1. C15H17NO2S (P-1): r²SCAN+rVV10 formation energy -0.15 eV/atom
2. MnAlSiO5 (Pnnm): r²SCAN+U largest spin moment within a sphere 3.26 μB, best other order less best altermagnet -58 meV per magnetic atom
3. LiCoP3O9 (P212121): r²SCAN+U hole mass (along c) 5.8 m_e, hole mass (along b) 6.2 m_e, hole mass (along a) 10 m_e
4. Sr3Si2 (P4/mbm): r²SCAN electrons per atom (filled shells, Si 3p) 3.8, band centre from the Fermi level (filled shells, Si 3p) -1.73 eV
5. BaScS2F (P4/mmm): r²SCAN quadrupole coupling size (Sc) 3.19 MHz, highest NQR line (Sc) 0.684 MHz, field gradient Vzz (S) 1.85 ×10²¹ V/m², field gradient's asymmetry (S) 0.45, quadrupole coupling size (S) 3.10 MHz, highest NQR line (S) 1.60 MHz
6. K2HgNpS4 (P2/m): r²SCAN+rVV10 effective density of valence states at 300 K 1.9e+19 per cm³, distance to the next valence band of its spin 0.71 eV, distance to the valence top of the other spin 0.34 eV
7. SrPd2Bi2 (P21/m): r²SCAN+rVV10 colour CIELAB (L*) 73, colour CIELAB (a*) 7, colour CIELAB (b*) 17, colour CIELAB (C*) 18
8. ThSn2 (Cmcm): r²SCAN permittivity at 633 nm (ε1) 0.15, permittivity at 633 nm (ε2) 22